Simulation summary

TaWC2 (0 1 0) surface (C2/m, monoclinic), 6.2 Å slab; DFT-PBE; electronic DOS in a window of about ±0.2 eV centered on the Fermi energy 0.517 states/eV per atom
Ta2WMo2 (0 1 0) surface (Fmmm, orthorhombic), 6.8 Å slab; DFT-PBE; electronic DOS in a window of about ±0.2 eV centered on the Fermi energy 0.958 states/eV per atom
Ca2AgSi (Amm2), (010) surface, 7.8 Å film; DFT-PBE; electronic DOS in a window of about ±0.2 eV centered on the Fermi energy 0.594 states/eV per atom
CaAl2Si2 (11-20) surface (P-3m1, trigonal), 6.2 Å slab; PBE+D4; electronic DOS in a window of about ±0.2 eV centered on the Fermi energy 0.273 states/eV per atom
CoAgCu (11-20) surface (P3m1, trigonal), 5.3 Å slab; DFT-r2SCAN (remark: not the ground state); electronic DOS in a window of about ±0.2 eV centered on the Fermi energy 0.522 states/eV per atom; spin polarization near the Fermi level -39.06 %; maximum spin magnetic moment on a single atom 1.993 μB
TiMoN2 (P-3m1, trigonal); BLYP (remark: doubtful); electronic DOS in a window of about ±0.2 eV centered on the Fermi energy 0.288 states/eV per atom; mean carrier speed at the Fermi energy 3.374 10⁵ m/s
PtHgPb4 (1 0 0) surface (I422, tetragonal), 15.1 Å slab; DFT-r2SCAN; electronic DOS in a window of about ±0.2 eV centered on the Fermi energy 0.508 states/eV per atom
VWSi4 (Cmmm), (010) surface, 3.9 Å film; DFT-PBE; electronic DOS in a window of about ±0.2 eV centered on the Fermi energy 1.175 states/eV per atom
GeSe2 (P-3m1, trigonal), 2D form, 2-layer stack; RPBE+SOC; electronic DOS in a window of about ±0.2 eV centered on the Fermi energy 0.231 states/eV per atom
WGeSi (1 1 0) surface (I4mm, tetragonal), 7.0 Å slab; DFT-PBE; electronic DOS in a window of about ±0.2 eV centered on the Fermi energy 0.657 states/eV per atom
PtCuSn2 (10-10) surface (P-3m1, trigonal), 10.6 Å slab; DFT (LDA) (remark: doubtful: the k-mesh, or the interpolation on it, may be too coarse); electronic DOS in a window of about ±0.2 eV centered on the Fermi energy 0.469 states/eV per atom
Ga2GeTe (R3m, rhombohedral); PBE+D3(BJ); electronic DOS in a window of about ±0.2 eV centered on the Fermi energy 0.062 states/eV per atom